DFT results

Crystal, Space group, Theory, Shear modulus [GPa], Young's modulus [GPa], Poisson ratio, Density [g/cm³], Hydrostatic bulk modulus [GPa], Universal anisotropy index, observed
Zr2CoNi, P-1, DFT (r2SCAN), 29.8, 83.6, 0.41, 7.67, 147, 1.9, -
parkerite-type Ni3Bi2Se2, -, DFT (r2SCAN), 16.6, 46.0, 0.38, 9.15, 64.5, 4.1, "density 9.21 g/cm³ (Bi2Ni3S2 type (parkerite), single crystal, X-ray density, X-ray diffraction)"
BaCa6Mg6, Immm, DFT (r2SCAN), 12.2, 31.2, 0.28, 1.95, 23.7, 0.53, -
Zr8C3Sb2N3, #164, DFT (r2SCAN), 87.5, 227, 0.30, 7.26, 185, 0.36, -
SrIn2As2, #194, r2SCAN+rVV10, 33.2, 82.2, 0.24, 5.52, 52.5, 0.01, -
La4GaBiN, #63, r2SCAN+rVV10, 24.8, 65.2, 0.32, 6.85, 59.3, 0.84, -
Sc3RhZn2, #65, DFT (r2SCAN), 50.3, 129, 0.28, 5.73, 98.6, 0.68, -
anti-Ruddlesden–Popper Ca4Bi2O, -, r2SCAN+rVV10, 34.8, 85.1, 0.22, 5.40, 51.1, 0.19, -
Cu2ZnSnSeS3, #1, DFT (r2SCAN), 30.7, 80.9, 0.32, 4.90, 73.6, 0.90, -
YNiGa, P63/mmc, DFT (r2SCAN), 31.0, 83.9, 0.35, 6.51, 86.9, 0.91, -
Y4Rh2IrCu, P4/mmm, DFT (r2SCAN), 34.2, 92.8, 0.36, 8.42, 109, 0.19, -
Ba2Sb3, #14, r2SCAN+rVV10, 18.0, 45.5, 0.27, 5.68, 32.3, 0.06, -
CoPt4Cu, P4/mmm, DFT (r2SCAN), 88.9, 237, 0.34, 17.8, 239, 0.64, -
CuV3(PO4)6, #146, DFT (r2SCAN), 46.5, 113, 0.21, 3.10, 64.9, 0.53, -
La6In2NF, #225, r2SCAN+rVV10, 37.0, 92.9, 0.26, 6.83, 63.5, 0.16, -
Al5As3Se3, #25, DFT (r2SCAN), 30.4, 76.4, 0.26, 3.74, 52.4, 1.0, -
Sc2Cu2Zn, #127, DFT (r2SCAN), 33.2, 89.1, 0.34, 5.58, 93.2, 0.14, -
Ni4PdPt, #12, DFT (r2SCAN), 81.9, 217, 0.33, 12.1, 208, 0.83, -
Ni2RhSb6, #162, DFT (r2SCAN), 64.8, 161, 0.24, 8.15, 102, 0.45, -
Y6Mg5Au, #65, DFT (r2SCAN), 28.1, 70.7, 0.26, 4.41, 48.8, 1.5, -
Zn2MnTeO6, C2/c, r2SCAN+U, 50.8, 137, 0.34, 5.73, 146, 0.76, -
Ca4MgGa3, #123, DFT (r2SCAN), 25.3, 61.9, 0.22, 3.20, 37.1, 2.3, -
Cu4GaP10, #160, DFT (r2SCAN), 44.2, 114, 0.28, 4.16, 87.1, 0.46, -
GdScGe, #139, DFT (r2SCAN), 51.4, 125, 0.22, 6.45, 74.3, 0.24, -
Ga3AlN4, #215, DFT (r2SCAN), 117, 293, 0.26, 5.45, 200, 1.1, -
YZn11, #141, DFT (r2SCAN), 53.6, 136, 0.27, 7.36, 96.7, 0.12, -
AsTeSe4, #12, r2SCAN+rVV10, 14.3, 38.0, 0.33, 5.73, 32.2, 2.8, -
Sr2Pt4GaGe3, #115, DFT (r2SCAN), 24.3, 67.9, 0.40, 10.5, 109, 3.3, -
Mg3PdPt2Ga3, P-62m, DFT (r2SCAN), 36.4, 97.3, 0.34, 8.80, 84.1, 3.3, -
Y6CuS5, #12, DFT (r2SCAN), 52.6, 131, 0.25, 4.86, 86.0, 0.77, -
La2Pd5Cu5, Pmmm, DFT (r2SCAN), 46.9, 125, 0.33, 9.24, 126, 0.17, -
BaNbO(IO3)5, #9, DFT (r2SCAN), 17.6, 44.6, 0.27, 5.12, 32.0, 0.42, -